Calculated properties

## Si(111), with one H on each top Si atom, recoil ejection of SiH from the surface, kick 25° from the outward normal at a random open azimuth to the group SiH as a whole, which has 3 Si-Si bonds to the surface and whose Si lies 1.50 Å below the highest atom, 1.15 nm² cell at 0 K
RPBE on r2SCAN geometries results
remark: the same calculation in r2SCAN missed its lab check on differences between elements' cohesive energies
energy required to fully detach neutral SiH without re-optimisation of either fragment: 6.10 eV